- Co3Ge2S2 [R-3m], +2.4% strain applied along the [0001] axis: DFT (PBEsol) a-axis lattice constant 5.065 Å, lattice parameter c 12.59 Å, ρ_calc 6.875 g/cm^3, mean NN distance 2.248 Å, minimum first-shell distance around Co 2.130 Å, longest Co bond length in the first coordination shell 2.130 Å